Relaxed structures from a DFT study of these cases:
- a Si dangling bond (backed by three Si, a centre of the Pb family) with added Cl near the interface of SiO2 on Si0.75Ge0.25(110) strained to Si
- a Si dangling bond (backed by three Si, a centre of the Pb family) near the interface of SiO2 on Si0.75Ge0.25(110) strained to Si

They can include metastable forms and reference structures, such as a clean host or a free molecule. Learned potentials proposed many of the starting structures, and made any amorphous part.

A periodic cell (ClGe24H5O73Si128), relaxed in r2SCAN:
231
Lattice="10.8886 0 0 0 11.5491 0 -0.1192 0.8476 31.2664" pbc="T T T"
O 7.205 8.978 0.002
Si 6.284 7.723 0.518
Si 1.468 0.344 0.621
Si 1.441 4.035 0.568
Si 1.424 7.824 0.633
Si 8.149 10.158 0.611
Si 8.01 2.203 0.7
Si 2.809 5.934 0.683
Si 7.926 6.08 0.65
Si 2.896 2.2 0.794
Si 6.724 4.116 0.849
Si 2.582 9.855 0.841
Si 6.665 0.349 0.884
Si 10.855 0.278 2.498
Si 9.508 2.203 2.517
Si 10.871 4.125 2.478
Si 9.438 6.021 2.481
Si 9.506 9.877 2.526
Ge -0.006 7.912 2.568
Si 3.954 6.011 2.724
Ge 5.288 7.976 2.654
Si 5.299 0.235 2.753
Si 4.032 2.183 2.8
Ge 5.391 4.122 2.796
Si 3.912 9.902 2.762
Si 1.201 0.258 4.538
Si 8.118 2.182 4.475
Si 1.249 4.154 4.502
Si 8.149 6.041 4.494
Ge 8.151 9.881 4.523
Si 6.75 0.268 4.584
Ge 2.576 2.191 4.64
Si 2.631 6.029 4.629
Si 1.265 7.927 4.618
Si 6.757 7.94 4.55
Si 6.819 4.121 4.661
Ge 2.595 9.892 4.701
Si 5.432 0.244 6.543
Si 10.807 0.233 6.498
Ge 9.424 2.157 6.486
Ge 10.822 4.14 6.494
Si 4.057 6.036 6.508
Si 9.452 6.082 6.462
Si 5.411 7.965 6.509
Si 10.823 7.968 6.548
Si 9.466 9.873 6.53
Ge 4.043 2.192 6.585
Si 5.435 4.13 6.556
Si 4.056 9.886 6.59
Ge 8.09 6.051 8.421
Ge 1.309 0.253 8.462
Si 6.762 0.254 8.477
Si 2.669 2.207 8.525
Si 8.095 2.179 8.475
Si 1.305 4.099 8.471
Si 6.743 4.09 8.493
Ge 2.689 6.043 8.472
Si 1.306 7.987 8.473
Si 6.719 7.998 8.484
Si 2.708 9.864 8.517
Si 8.119 9.888 8.467
Si 9.467 2.178 10.394
Si -0.034 4.078 10.405
Si 4.053 6.078 10.426
Ge 9.517 6.053 10.393
Si -0.008 8.009 10.43
Si 9.488 9.89 10.393
Ge 5.382 11.805 10.438
Si 10.83 11.809 10.437
Si 3.984 2.191 10.46
Ge 5.39 4.114 10.46
Si 5.407 7.98 10.455
Si 4.011 9.854 10.478
Si 8.117 2.184 12.325
Si 1.302 4.095 12.346
Si 2.66 2.178 12.395
Si 6.763 4.085 12.413
Ge 8.115 6.045 12.381
Ge 2.661 6.058 12.353
Si 1.289 8.012 12.405
Si 6.725 7.986 12.42
Si 2.689 9.892 12.427
Ge 8.145 9.891 12.373
Si 1.324 11.797 12.362
Si 6.758 11.827 12.394
Si 4.043 2.163 14.306
Ge 9.507 2.21 14.257
Si -0.005 4.146 14.293
Si 5.414 4.064 14.338
Ge 4.091 6.061 14.329
Si 9.515 6.058 14.301
Si 5.408 11.817 14.32
Si -0.04 7.974 14.355
Si 5.416 8.03 14.393
Si 4.018 9.914 14.396
Si 9.473 9.859 14.364
Ge 0.004 11.775 14.36
Si 1.451 4.094 16.148
Ge 8.068 6.054 16.192
Si 2.769 2.161 16.268
Ge 8.192 2.185 16.279
Si 6.733 4.087 16.277
Si 2.726 6.03 16.264
Si 8.08 9.903 16.258
Si 6.748 11.818 16.252
Ge 1.303 7.967 16.363
Si 6.684 8.019 16.394
Si 2.705 9.918 16.391
Si 1.342 11.841 16.357
Si 9.515 5.944 18.041
Si 0.176 4.189 18.058
Si 4.11 2.178 18.22
Si 9.659 2.318 18.189
Si 4.032 5.992 18.206
Si 9.418 9.956 18.169
Si 5.45 11.794 18.213
Si 5.44 4.109 18.254
Si 10.678 7.966 18.261
Si -0.034 11.804 18.301
Si 5.287 7.946 18.388
Si 3.997 9.974 18.4
O 8.581 5.519 19.337
H 3.184 2.159 19.393
O 8.621 2.761 19.394
O 1.032 4.338 19.475
O 8.504 10.06 19.543
O 6.447 11.738 19.527
O 6.384 4.111 19.616
O 3.083 6.004 19.55
O 0.848 11.579 19.678
O 6.083 7.674 19.829
O 3.13 10.286 19.782
Si 7.968 4.144 19.939
Si 1.908 5.326 20.419
Si 0.293 7.914 20.549
Si 7.433 10.853 20.45
Si 1.783 10.647 20.627
O 1.012 6.527 21.03
O 1.096 9.241 21.03
H 9.854 7.956 21.191
O 6.645 9.735 21.313
Si 6.103 8.211 21.352
O 8.324 4.173 21.488
O 8.137 11.879 21.478
O 2.529 4.458 21.618
O 4.623 8.262 22.026
O 1.995 11.448 22.008
O 6.985 7.249 22.337
O 5.004 3.986 22.512
O 3.173 2.081 22.627
Si 3.411 3.682 22.699
O 6.688 2.046 22.933
Si 8.777 4.638 22.947
Si 7.765 0.851 22.963
O 9.207 6.207 23.036
Si 2.154 0.968 23.216
O 10.025 3.75 23.442
Si 6.141 3.431 23.543
Si 8.109 7.307 23.524
Si 4.45 8.37 23.636
O 9.113 1.289 23.706
O 0.787 1.711 23.677
O 8.417 8.902 23.713
O 7.413 4.4 23.81
O 7.064 11.213 23.774
O 3.194 9.277 24.048
Si 10.266 2.312 24.16
O 2.998 4.119 24.21
O 4.146 6.88 24.216
O 5.814 8.996 24.268
Si 7.23 9.773 24.439
O 2.759 11.777 24.534
O 5.39 3.268 24.977
O 7.843 6.867 25.082
H 0.442 9.266 25.074
O 0.877 10.121 25.099
Si 2.486 10.279 25.11
Si 3.956 3.823 25.491
O 10.123 2.538 25.763
Si 3.683 6.699 25.763
O 2.091 6.991 25.945
O 7.555 10.017 26.005
O 10.352 7.132 26.076
O 9.085 4.89 26.347
O 4.077 5.226 26.291
Si 8.859 6.491 26.293
O 3.288 2.709 26.421
H 6.259 12.177 26.445
O 4.523 7.806 26.567
O 3.098 10.015 26.604
Si 9.491 3.439 26.947
Si 0.831 7.067 26.954
Si 6.715 10.931 27.066
Si 4.2 9.136 27.424
O 5.486 10.06 27.613
O 8.175 2.8 27.661
O 8.246 7.11 27.658
O 1.583 1.29 27.775
Si 2.775 2.357 27.892
O 0.923 8.388 27.865
O 0.869 5.833 27.97
O 10.561 3.571 28.155
O 7.591 11.26 28.379
O 10.045 12.165 28.399
O 2.244 3.695 28.646
O 3.955 1.673 28.753
Si 0.832 4.469 28.81
O 9.641 9.602 28.773
O 3.89 8.542 28.911
Si 0.682 12.171 28.92
Si 7.575 3.422 29.038
O 7.808 5.002 29.006
Si 7.596 6.583 29.038
Si 9.025 11.083 29.04
O 5.974 3.227 29.088
O 6.016 6.97 29.12
Si 0.309 9.251 29.067
O 1.144 10.636 29.157
Si 4.908 2.314 29.881
Si 4.837 7.725 29.978
O 0.779 1.395 30.344
O 8.341 2.859 30.364
O 0.541 4.78 30.372
O 8.401 7.103 30.357
O 0.433 8.524 30.506
O 9.04 11.356 30.641
O 5.773 1.229 30.689
O 3.781 6.704 30.699
Cl 3.925 10.765 30.652
O 3.966 3.127 30.914
H 5.661 4.965 30.979

A periodic cell (ClGe24H5O73Si128), relaxed in r2SCAN:
231
Lattice="10.8886 0 0 0 11.5491 0 -0.1192 0.8476 31.2664" pbc="T T T"
Si 1.498 4.077 0.554
Si 1.421 7.85 0.646
Si 1.439 0.352 0.698
Si 8.008 2.188 0.7
Si 2.86 6.001 0.684
Si 8.011 6.122 0.661
Si 2.901 2.198 0.79
Si 6.749 4.159 0.845
Si 6.711 8.033 0.811
Si 8.057 9.957 0.78
Si 6.684 0.283 0.855
Si 2.577 9.878 0.853
Si 9.514 2.237 2.527
Si 0.042 4.13 2.486
Si 9.508 6.021 2.5
Si 10.852 0.316 2.563
Ge 0.01 7.947 2.595
Si 9.519 9.918 2.611
Si 5.322 0.256 2.739
Si 4.018 6.053 2.72
Si 3.958 9.91 2.748
Si 4.051 2.205 2.794
Ge 5.42 4.142 2.798
Ge 5.373 8.009 2.756
Si 8.136 2.205 4.49
Si 1.297 4.169 4.512
Si 8.186 6.049 4.506
Si 1.234 0.279 4.569
Si 6.763 0.29 4.588
Si 2.674 6.056 4.622
Si 1.297 7.947 4.629
Si 6.803 7.952 4.647
Ge 8.168 9.905 4.594
Ge 2.617 2.206 4.654
Si 6.838 4.141 4.674
Ge 2.63 9.909 4.69
Si 10.838 0.252 6.525
Ge 9.451 2.175 6.495
Ge 10.857 4.154 6.5
Si 4.076 6.051 6.523
Si 9.484 6.093 6.475
Si 5.454 0.26 6.552
Ge 4.071 2.208 6.602
Si 5.456 4.149 6.569
Si 5.43 7.976 6.566
Si 10.85 7.983 6.559
Si 4.08 9.902 6.594
Si 9.499 9.894 6.575
Ge 8.116 6.063 8.434
Ge 1.334 0.269 8.484
Si 6.785 0.268 8.486
Si 2.692 2.222 8.539
Si 8.116 2.193 8.481
Si 1.325 4.109 8.484
Si 6.766 4.105 8.503
Ge 2.705 6.054 8.483
Si 1.327 8 8.486
Si 6.744 8.009 8.522
Si 2.728 9.877 8.521
Si 8.14 9.901 8.498
Si 9.482 2.188 10.404
Si -0.019 4.086 10.414
Si 4.068 6.087 10.435
Ge 9.536 6.062 10.407
Si 0.008 8.02 10.44
Si 9.506 9.901 10.417
Ge 5.399 11.816 10.444
Si 10.846 11.821 10.449
Si 4.004 2.202 10.472
Ge 5.408 4.126 10.467
Si 5.423 7.988 10.478
Si 4.028 9.864 10.483
Si 8.127 2.191 12.331
Si 2.673 2.186 12.402
Si 1.313 4.101 12.353
Si 6.776 4.093 12.42
Ge 2.67 6.065 12.357
Ge 8.129 6.053 12.392
Si 1.301 8.019 12.415
Si 6.739 7.992 12.435
Si 2.7 9.9 12.43
Ge 8.156 9.899 12.388
Si 1.337 11.806 12.369
Si 6.769 11.834 12.402
Si 4.052 2.169 14.311
Ge 9.514 2.215 14.262
Si 0.003 4.15 14.297
Si 5.42 4.071 14.338
Ge 4.097 6.065 14.332
Si 9.524 6.062 14.316
Si 5.414 11.823 14.325
Si -0.033 7.979 14.362
Si 5.421 8.033 14.394
Si 4.026 9.919 14.398
Si 9.482 9.865 14.376
Ge 0.012 11.78 14.359
Si 1.455 4.096 16.149
Ge 8.069 6.054 16.204
Si 2.775 2.164 16.27
Ge 8.193 2.19 16.279
Si 6.732 4.089 16.276
Si 2.727 6.032 16.263
Si 8.079 9.907 16.262
Si 1.35 11.845 16.349
Si 6.751 11.823 16.258
Ge 1.306 7.969 16.37
Si 6.688 8.02 16.387
Si 2.71 9.92 16.389
Si 0.175 4.19 18.054
Si 9.51 5.939 18.056
Si 4.11 2.178 18.224
Si 9.66 2.318 18.186
Si 5.437 4.109 18.248
Si 4.032 5.994 18.201
Si 9.415 9.96 18.17
Si 5.453 11.795 18.219
Si 10.668 7.965 18.26
Si -0.035 11.805 18.278
Si 5.294 7.944 18.367
Si 4.003 9.972 18.394
H 3.185 2.162 19.398
O 8.627 2.751 19.399
O 8.602 5.503 19.369
O 1.033 4.339 19.469
O 3.079 6.014 19.543
O 6.447 11.736 19.534
O 6.385 4.109 19.605
O 8.523 10.084 19.556
O 0.849 11.575 19.649
O 6.12 7.668 19.79
O 3.128 10.275 19.771
Si 7.964 4.128 19.948
Si 1.904 5.334 20.41
Si 0.28 7.913 20.544
Si 7.434 10.855 20.46
Si 1.775 10.641 20.601
O 1.005 6.53 21.024
O 1.086 9.24 21.016
H 9.846 7.954 21.196
Si 6.113 8.19 21.318
O 6.65 9.717 21.303
O 8.271 4.13 21.508
O 8.115 11.88 21.505
O 2.523 4.469 21.61
O 4.618 8.225 21.958
O 1.973 11.453 21.974
O 6.979 7.217 22.304
O 4.977 3.974 22.536
O 3.133 2.083 22.611
Si 3.381 3.681 22.698
Si 7.727 0.832 22.994
O 6.639 2.016 22.976
Si 8.732 4.601 22.963
O 9.182 6.165 23.028
Si 2.111 0.967 23.184
O 9.98 3.72 23.461
Si 8.092 7.276 23.501
Si 6.094 3.405 23.579
Si 4.423 8.335 23.565
O 0.739 1.693 23.652
O 8.399 8.871 23.684
O 9.061 1.268 23.765
O 7.373 4.368 23.84
O 7.026 11.176 23.775
O 3.172 9.263 23.95
O 4.096 6.848 24.143
Si 10.233 2.288 24.181
O 2.941 4.107 24.204
O 5.79 8.945 24.205
Si 7.198 9.723 24.41
O 2.702 11.755 24.493
H 0.368 9.212 24.905
O 0.798 10.069 24.907
O 5.316 3.237 25.002
Si 2.404 10.238 24.994
O 7.825 6.843 25.062
Si 3.878 3.807 25.499
Si 3.645 6.689 25.697
O 10.135 2.524 25.788
O 2.054 6.991 25.882
O 7.513 9.938 25.981
O 10.324 7.136 26.075
O 9.088 4.879 26.345
O 4.029 5.228 26.267
Si 8.837 6.478 26.28
O 3.154 2.724 26.428
H 6.442 12.221 26.432
O 4.492 7.824 26.459
O 2.939 9.958 26.507
Si 0.82 7.048 26.924
Si 9.491 3.434 26.962
Si 6.702 10.905 27.017
Si 4.114 9.158 27.289
O 5.333 10.175 27.416
O 8.2 7.083 27.636
O 8.171 2.797 27.668
O 1.497 1.296 27.88
Si 2.717 2.345 27.924
O 0.883 5.784 27.901
O 0.95 8.331 27.88
O 10.539 3.569 28.193
O 7.514 11.061 28.4
O 9.921 12.102 28.556
O 3.971 1.69 28.698
O 2.224 3.676 28.715
O 9.636 9.49 28.703
Si 0.822 4.475 28.822
O 3.836 8.563 28.775
O 7.815 4.993 29.04
Si 7.553 6.569 29.02
Si 0.586 12.143 29.004
O 5.991 3.208 29.122
Si 7.588 3.411 29.055
O 5.963 6.912 29.059
Si 0.299 9.195 29.06
Si 8.944 10.911 29.077
O 1.074 10.608 29.151
Si 4.814 7.785 29.811
Si 4.921 2.263 29.869
O 8.346 7.148 30.324
O 0.68 1.338 30.442
O 8.367 2.844 30.373
O 0.553 4.856 30.374
O 0.427 8.505 30.521
Cl 3.691 10.926 30.494
O 5.8 1.16 30.653
O 3.837 6.852 30.707
O 5.623 8.826 30.747
O 8.853 10.973 30.687
O 3.989 3.052 30.927
H 5.667 5.02 30.988

A periodic cell (ClGe24H5O73Si128), relaxed in r2SCAN:
231
Lattice="10.8886 0 0 0 11.5491 0 -0.1192 0.8476 31.2664" pbc="T T T"
O 7.099 10.832 0.109
Si 6.263 0.586 0.617
Si 1.406 4.126 0.587
Si 1.469 7.88 0.584
Si 8.168 9.719 0.607
Si 1.477 0.381 0.678
Si 7.935 2.205 0.676
Si 2.845 6 0.677
Si 8.024 6.07 0.667
Si 2.839 2.306 0.83
Si 6.733 4.175 0.849
Si 6.71 7.925 0.842
Si 2.632 9.91 0.836
Si 10.856 0.344 2.529
Si 9.456 2.229 2.503
Si 10.864 4.144 2.505
Si 9.503 6.058 2.503
Ge 0.008 7.995 2.526
Si 9.498 9.967 2.545
Si 5.263 0.306 2.701
Si 4.006 6.069 2.71
Si 3.999 2.249 2.826
Ge 5.404 4.161 2.802
Ge 5.367 8.023 2.771
Si 3.951 9.927 2.761
Si 6.735 0.311 4.54
Si 8.116 2.215 4.483
Si 1.259 4.187 4.515
Si 8.174 6.078 4.504
Ge 8.155 9.932 4.546
Si 1.213 0.298 4.558
Si 2.644 6.073 4.6
Si 1.272 7.971 4.589
Ge 2.58 2.233 4.683
Si 6.833 4.162 4.667
Si 6.794 7.975 4.654
Ge 2.611 9.927 4.69
Si 5.44 0.275 6.523
Si 10.821 0.268 6.516
Ge 9.435 2.19 6.487
Ge 10.833 4.175 6.507
Si 4.055 6.07 6.504
Si 9.468 6.115 6.474
Si 10.834 8.006 6.532
Si 9.477 9.915 6.543
Ge 4.061 2.226 6.606
Si 5.443 4.172 6.559
Si 5.413 7.996 6.565
Si 4.062 9.922 6.591
Ge 8.101 6.082 8.432
Ge 1.321 0.285 8.476
Si 6.77 0.282 8.465
Si 2.682 2.237 8.54
Si 8.101 2.209 8.473
Si 1.313 4.124 8.483
Si 6.751 4.123 8.495
Ge 2.691 6.072 8.472
Si 1.312 8.018 8.466
Si 6.728 8.025 8.52
Si 2.715 9.893 8.519
Si 8.126 9.916 8.477
Si 10.835 0.285 10.443
Si 9.47 2.202 10.396
Si -0.028 4.099 10.415
Si 4.056 6.101 10.428
Ge 9.527 6.076 10.402
Si -0.001 8.034 10.427
Si 9.494 9.914 10.4
Ge 5.39 11.828 10.432
Si 3.995 2.215 10.471
Ge 5.397 4.14 10.462
Si 5.412 8.002 10.477
Si 4.018 9.878 10.48
Si 8.119 2.203 12.325
Si 2.667 2.196 12.403
Si 1.306 4.111 12.356
Si 6.768 4.105 12.416
Ge 2.663 6.075 12.355
Ge 8.123 6.063 12.39
Si 1.294 8.031 12.404
Si 6.731 8.002 12.434
Si 2.694 9.911 12.427
Ge 8.149 9.909 12.377
Si 1.329 11.816 12.364
Si 6.762 11.844 12.393
Si 4.048 2.177 14.311
Ge 9.509 2.224 14.257
Si 5.416 4.079 14.338
Si 0.001 4.157 14.304
Ge 4.09 6.072 14.333
Si 9.521 6.069 14.313
Si 5.412 11.831 14.322
Si -0.036 7.987 14.355
Si 5.417 8.039 14.397
Si 4.023 9.927 14.396
Si 9.477 9.872 14.366
Ge 0.006 11.789 14.355
Si 1.452 4.1 16.163
Ge 8.075 6.056 16.206
Si 2.774 2.169 16.273
Ge 8.195 2.197 16.277
Si 6.733 4.095 16.276
Si 2.724 6.037 16.27
Si 8.076 9.91 16.255
Si 6.751 11.829 16.256
Si 1.346 11.851 16.346
Ge 1.305 7.975 16.363
Si 6.687 8.021 16.39
Si 2.708 9.927 16.386
Si 0.189 4.19 18.085
Si 9.518 5.937 18.061
Si 4.113 2.179 18.226
Si 9.661 2.323 18.188
Si 4.029 5.992 18.212
Si 9.414 9.958 18.161
Si 5.457 11.797 18.222
Si 5.438 4.111 18.251
Si 10.671 7.968 18.254
Si -0.04 11.807 18.275
Si 5.29 7.945 18.373
Si 4.003 9.975 18.391
H 3.188 2.165 19.4
O 8.615 2.752 19.39
O 8.594 5.508 19.364
O 1.047 4.33 19.504
O 8.516 10.069 19.544
O 6.45 11.733 19.538
O 6.381 4.114 19.613
O 3.093 5.995 19.567
O 0.848 11.578 19.645
O 6.109 7.669 19.799
O 3.125 10.276 19.767
Si 7.962 4.131 19.946
Si 1.913 5.335 20.444
Si 0.278 7.917 20.539
Si 7.439 10.846 20.457
Si 1.772 10.643 20.596
O 1.004 6.539 21.024
O 1.081 9.245 21.013
H 9.839 7.957 21.182
Si 6.113 8.19 21.327
O 6.655 9.715 21.309
O 8.294 4.13 21.501
O 8.139 11.86 21.501
O 2.526 4.515 21.683
O 4.624 8.239 21.98
O 1.972 11.452 21.97
O 6.98 7.212 22.309
O 3.133 2.093 22.564
O 4.99 3.976 22.564
Si 3.395 3.68 22.733
O 6.67 2.015 22.939
Si 7.753 0.826 22.985
Si 8.757 4.601 22.955
O 9.198 6.167 23.016
Si 2.13 0.976 23.167
O 10.008 3.724 23.455
Si 8.107 7.275 23.494
Si 6.129 3.391 23.574
Si 4.44 8.336 23.589
O 9.087 1.271 23.749
O 0.764 1.696 23.664
O 8.412 8.871 23.661
O 7.403 4.361 23.835
O 7.051 11.183 23.789
O 3.182 9.249 23.988
O 4.136 6.836 24.148
Si 10.253 2.292 24.178
O 5.805 8.953 24.23
O 2.986 4.022 24.273
Si 7.224 9.722 24.409
O 2.761 11.777 24.464
O 0.841 10.135 24.95
O 5.388 3.182 25.009
H 0.385 9.293 25.002
Si 2.45 10.279 25.008
O 7.848 6.847 25.057
Si 3.969 3.756 25.547
Si 3.664 6.634 25.69
O 10.138 2.527 25.785
O 2.05 6.8 25.825
O 7.582 9.91 25.973
O 10.331 7.164 26.094
O 9.102 4.884 26.348
O 4.14 5.201 26.263
Si 8.849 6.484 26.286
O 4.417 7.808 26.487
O 3.012 10.039 26.515
O 3.326 2.694 26.554
H 6.586 12.186 26.59
Si 0.854 7.011 26.888
Si 9.489 3.432 26.96
Si 6.797 10.821 27.074
Si 4.127 9.167 27.306
O 5.405 10.112 27.416
O 8.181 7.065 27.637
O 8.174 2.776 27.663
O 1.188 8.326 27.757
O 1.519 1.346 27.879
Si 2.751 2.381 28.02
O 0.788 5.827 27.958
O 10.521 3.562 28.204
O 9.858 9.394 28.491
O 7.617 10.834 28.466
O 9.97 12.01 28.582
O 2.2 3.747 28.703
Si 0.778 4.495 28.844
O 3.844 8.616 28.809
Si 0.51 9.169 28.941
O 3.893 1.735 28.956
O 7.735 4.958 29.015
Si 7.516 6.54 29.008
O 5.928 6.899 29.029
Si 9.097 10.714 29.036
Si 0.646 12.126 28.989
Si 7.593 3.366 29.061
O 1.226 10.613 29.1
O 6.017 3.051 29.185
Si 4.784 7.749 29.811
Si 4.875 2.351 30.109
O 8.315 7.11 30.315
O 0.714 1.322 30.425
O 8.402 2.852 30.384
O 0.489 4.855 30.398
O 0.591 8.473 30.401
Cl 3.931 10.98 30.611
O 3.771 6.801 30.656
O 9.136 10.551 30.653
O 5.592 8.722 30.806
O 3.904 3.358 30.953
H 5.672 5.086 30.978

A periodic cell (ClGe24H5O73Si128), relaxed in HSE06:
231
Lattice="10.8886 0 0 0 11.5491 0 -0.1192 0.8476 31.2664" pbc="T T T"
Si 1.5 4.082 0.56
Si 1.437 0.353 0.718
Si 8 2.198 0.717
Si 2.86 6.013 0.688
Si 8.006 6.123 0.67
Si 1.422 7.858 0.668
Si 2.898 2.201 0.805
Si 6.711 8.036 0.829
Si 8.049 9.962 0.793
Si 6.679 0.291 0.873
Si 6.74 4.165 0.861
Si 2.576 9.884 0.885
Si 9.511 2.246 2.538
Si 0.04 4.138 2.49
Si 9.502 6.022 2.508
Si 10.846 0.324 2.575
Ge 0.002 7.951 2.608
Si 9.517 9.926 2.618
Si 4.013 6.056 2.726
Si 5.321 0.261 2.757
Si 4.051 2.208 2.806
Ge 5.417 4.147 2.815
Ge 5.371 8.01 2.772
Si 3.962 9.915 2.769
Si 8.133 2.211 4.497
Si 1.294 4.177 4.514
Si 8.186 6.053 4.513
Si 1.228 0.283 4.576
Si 6.763 0.297 4.599
Si 2.671 6.061 4.626
Si 1.295 7.95 4.639
Ge 8.166 9.911 4.601
Ge 2.611 2.211 4.661
Si 6.84 4.147 4.686
Si 6.804 7.954 4.659
Ge 2.627 9.914 4.705
Si 10.835 0.255 6.53
Ge 9.45 2.178 6.499
Ge 10.855 4.16 6.503
Si 4.076 6.056 6.522
Si 9.484 6.1 6.477
Si 5.455 0.265 6.559
Ge 4.071 2.213 6.606
Si 5.456 4.155 6.575
Si 5.429 7.98 6.572
Si 10.848 7.989 6.565
Si 4.082 9.907 6.602
Si 9.498 9.898 6.58
Ge 8.114 6.069 8.433
Ge 1.335 0.273 8.485
Si 6.786 0.272 8.488
Si 2.691 2.227 8.541
Si 8.114 2.198 8.483
Si 1.325 4.113 8.485
Si 6.765 4.109 8.504
Ge 2.704 6.06 8.481
Si 1.326 8.007 8.486
Si 6.742 8.015 8.525
Si 2.73 9.88 8.525
Si 8.139 9.905 8.498
Si 9.481 2.192 10.4
Si -0.019 4.088 10.412
Si 4.069 6.094 10.432
Ge 9.539 6.068 10.403
Si 0.009 8.028 10.437
Si 9.505 9.906 10.413
Ge 5.397 11.819 10.443
Si 10.844 11.825 10.447
Si 4.001 2.207 10.47
Ge 5.405 4.13 10.465
Si 5.423 7.993 10.478
Si 4.028 9.866 10.484
Si 8.126 2.196 12.323
Si 1.314 4.104 12.347
Si 2.67 2.189 12.396
Si 6.777 4.096 12.414
Ge 2.668 6.071 12.352
Ge 8.129 6.057 12.387
Si 1.3 8.027 12.408
Si 6.738 7.996 12.432
Si 2.7 9.904 12.425
Ge 8.155 9.903 12.384
Si 1.338 11.807 12.36
Si 6.769 11.839 12.398
Ge 9.518 2.219 14.25
Si 4.051 2.171 14.297
Si 5.417 4.072 14.324
Si 0.005 4.156 14.289
Ge 4.098 6.07 14.325
Si 9.528 6.067 14.306
Ge 0.013 11.781 14.348
Si 5.412 11.827 14.317
Si -0.032 7.983 14.353
Si 5.421 8.04 14.389
Si 4.026 9.923 14.389
Si 9.481 9.865 14.371
Si 1.46 4.098 16.136
Ge 8.066 6.059 16.187
Si 6.75 11.825 16.245
Si 2.778 2.167 16.254
Ge 8.194 2.192 16.265
Si 6.735 4.09 16.252
Si 2.727 6.036 16.256
Si 8.075 9.91 16.253
Si 1.356 11.848 16.332
Ge 1.303 7.972 16.36
Si 6.685 8.025 16.381
Si 2.709 9.923 16.375
Si 0.18 4.195 18.04
Si 9.51 5.938 18.037
Si 4.117 2.179 18.201
Si 9.668 2.324 18.166
Si 5.446 4.105 18.22
Si 4.038 5.986 18.19
Si 10.657 7.969 18.244
Si 9.413 9.97 18.157
Si 5.452 11.794 18.204
Si -0.031 11.811 18.254
Si 5.285 7.946 18.36
Si 3.997 9.976 18.379
O 8.607 5.496 19.347
H 3.195 2.171 19.373
O 8.644 2.75 19.384
O 1.034 4.345 19.454
O 3.1 5.98 19.537
O 8.532 10.112 19.544
O 6.437 11.727 19.521
O 6.397 4.098 19.57
O 0.85 11.584 19.624
O 6.107 7.676 19.782
O 3.123 10.289 19.752
Si 7.971 4.123 19.924
Si 1.908 5.33 20.399
Si 7.431 10.86 20.449
Si 0.284 7.916 20.523
Si 1.768 10.651 20.578
O 1.022 6.541 20.993
O 1.085 9.247 20.98
H 9.859 7.949 21.189
Si 6.119 8.191 21.31
O 6.662 9.712 21.284
O 8.265 4.128 21.485
O 8.093 11.89 21.5
O 2.502 4.473 21.615
O 4.633 8.226 21.962
O 1.944 11.455 21.957
O 6.989 7.219 22.292
O 4.949 3.948 22.53
O 3.085 2.083 22.595
Si 3.353 3.672 22.697
Si 8.709 4.591 22.944
Si 7.707 0.821 22.993
O 6.62 2.004 22.988
O 9.172 6.149 23.015
Si 2.073 0.963 23.17
O 9.942 3.701 23.455
Si 8.095 7.268 23.494
O 0.702 1.68 23.648
Si 6.072 3.397 23.572
Si 4.437 8.334 23.566
O 8.411 8.859 23.673
O 9.034 1.251 23.776
O 7.343 4.371 23.808
O 7.011 11.154 23.757
O 3.207 9.286 23.944
O 4.076 6.857 24.143
Si 10.201 2.277 24.183
O 2.928 4.09 24.207
O 5.813 8.913 24.209
Si 7.211 9.709 24.399
O 2.675 11.758 24.476
H 0.398 9.173 24.871
O 0.809 10.037 24.877
O 5.306 3.24 25
Si 2.408 10.239 24.979
O 7.839 6.839 25.057
Si 3.87 3.805 25.499
Si 3.629 6.692 25.695
O 10.107 2.526 25.787
O 2.041 6.986 25.889
O 7.543 9.94 25.96
O 10.319 7.128 26.102
O 4.019 5.23 26.253
Si 8.831 6.475 26.288
O 3.16 2.725 26.442
O 9.071 4.878 26.353
H 6.512 12.236 26.424
O 4.473 7.824 26.461
O 2.938 9.963 26.492
Si 0.818 7.048 26.941
Si 9.482 3.438 26.968
Si 6.733 10.907 26.993
Si 4.125 9.177 27.268
O 5.341 10.2 27.339
O 8.182 7.076 27.64
O 8.171 2.803 27.691
O 1.495 1.302 27.904
Si 2.717 2.347 27.935
O 0.89 5.793 27.924
O 0.956 8.331 27.894
O 10.542 3.583 28.184
O 7.524 11.025 28.389
O 9.924 12.088 28.578
O 3.967 1.695 28.714
O 2.223 3.68 28.715
O 9.65 9.483 28.728
Si 0.823 4.477 28.828
O 3.876 8.613 28.768
Si 7.543 6.572 29.029
Si 0.588 12.138 29.023
O 5.988 3.202 29.141
Si 7.581 3.416 29.073
O 7.793 4.997 29.05
O 5.959 6.926 29.074
Si 0.313 9.196 29.075
Si 8.945 10.897 29.087
O 1.085 10.608 29.158
Si 4.818 7.813 29.816
Si 4.913 2.265 29.887
O 8.338 7.14 30.334
O 8.359 2.863 30.394
O 0.561 4.847 30.382
O 0.678 1.321 30.465
O 0.445 8.517 30.537
Cl 3.687 10.927 30.531
O 5.787 1.166 30.679
O 3.82 6.893 30.7
O 8.825 10.966 30.692
O 5.63 8.836 30.764
O 3.979 3.055 30.939
H 5.654 5.026 31.007
